Calculated properties

- cubic TlPd3H [Pm-3m], r2SCAN structure: r2SCAN+SOC areal ballistic conductance for transport normal to the (001) plane 0.158 ×10¹⁵ S/m², areal ballistic conductance for transport normal to the (110) plane 0.159 ×10¹⁵ S/m², areal ballistic conductance for transport normal to the (111) plane 0.159 ×10¹⁵ S/m²